Calculated properties

We ran TASK on N on O's site with added H near the interface of amorphous Al2O3 on β-Ga2O3(-201) (β-Ga2O3, 3.3 Å from interface 1) (remark: one site in one model; one charge is only metastable; the passivant doesn't stay bonded at the defect; the same calculation in HSE06 missed its lab check) and found that its transition level above valence band of β-Ga2O3 (+1/0) is -0.12 eV.
When an O vacancy with added H near the interface of amorphous SiO2 on β-Ga2O3(-201) (1.0 Å into the β-Ga2O3 from interface 1) is calculated with r2SCAN (remark: one site in one model; one charge is only metastable; the passivant doesn't stay bonded at the defect; its depth differs with its charge; the same calculation in HSE06 missed its lab check), the transition level above valence band of β-Ga2O3 (+1/0) is 3.98 eV and the transition level above valence band of β-Ga2O3 (+1/-1) is 3.72 eV.